Calculated properties

Calculations on O substituting for S (site 1 of 2) in MgCu2SiS3Se (space group Cm) (1 in 15) with HSE06 yield a computed largest Eg near the Fermi energy of 2.677 eV and a computed gap between the highest occupied and lowest unoccupied levels of 2.677 eV.
With HSE06, we obtain for Cr substituting for Zn (CrZn) (site 3 of 3) in 6H-zinc sulfide (1/18 substitution) a computed gap between the highest occupied and lowest unoccupied levels of 1.658 eV, a net spin magnetisation per cell of 4 μB and a maximum site-projected spin moment of 3.556 μB.
Calculations on Al substituting for Ge (next to 2 Ge and 2 Si) in SiGe (space group R3) (1 in 16) with PBEsol yield a substitution energy of 0.12 eV.
Calculations on CsKZn2As2 (space group #164) with TASK yield a hole effective mass mh* harmonically averaged over directions of 0.176 m₀.
Calculations on HfV3Bi2 (space group #63) with PBEsol yield an average volume per atom of 19.7 A^3/atom.
Calculations on P substituting for C (PC) in Al2CS (space group #115) (1/8 substitution) with PET-OMAD-S (machine-learned potential) yield a substitution energy of -0.78 eV.
Calculations on a neutral Sn-on-Se antisite (SnSe) (next to 3 Ge and 3 Sn) in Sn3Ge4Se2Te5 (space group #8) (42-atom supercell, referenced to the pure elements) with HSE06 (remark: doubtful: it includes the strain energy of another functional's geometry) yield a formation energy E_f of 1.71 eV.
Calculations on a RbGeSbBr6(11-20) slab (space group #149) (7.2 Å thick) with r²SCAN (remark: doubtful: it includes the strain energy of another functional's geometry) yield a surface energy per unit area of 0.07 J/m2.
Calculations on the (100) surface of GaAl2P2Sb (space group I-4m2) (6.0 Å film) with r²SCAN yield a workfunction of 5.07 eV.
With PBEsol, we obtain for a Fe3RhCo2(110) slab (space group #123) (4.0 Å thick) a mean density of states in a window of roughly ±0.2 eV centred on EF of 0.777 states/eV per atom, a spin polarisation in the vicinity of the Fermi level of -39.51 % and a maximum site-projected spin moment of 3.004 μB.
With HSE06, we obtain for a neutral P vacancy (site 3 of 4) in Ga3Al5P4As4 (space group R3m) (48-atom cell) a computed largest Eg near the Fermi energy of 0.313 eV and a computed gap between the highest occupied and lowest unoccupied levels of 0.000 eV.
Calculations on C substituting for N in La3NTe3 (space group C2/m) (1 in 4) with r2SCAN+D3(BJ)-ATM yield a substitution energy of 3.91 eV.